Simulation summary

Q: What does PBEsol give for In1 N3 Sc2 in I4/mmm, No. 139?
A: The volume is 11.6 Å^3/atom.

Task: estimate the r2SCAN result for C3 Nb2 Ta1 in P-3m1, No. 164.
Answer: lowest zone-center optical phonon frequency (negative if imaginary) 114.0 1/cm